Compound & Case & Functional & Remark & Binding energy of the Rh 3d5/2 photoemission line (zero at the Fermi level, calibrated using one measured line) [eV] & Rh 3d5/2 BE shift from the substrate signal [eV] \\
\hline
bare Rh(111) & surface Rh atom (bonded to H and 9 Rh, and to Al of the adsorbate; 0.1 Å above the adsorbate-free surface's top heavy atom) beside reacted AlHMe2 (split into C2H6Al (on Rh) and H (on Rh)), coverage 1.01 per nm² & PBEsol ΔSCF on r²SCAN+rVV10 geometries & its lab check passed, but had no case like this; other products may be lower & 306.86 & -0.36 \\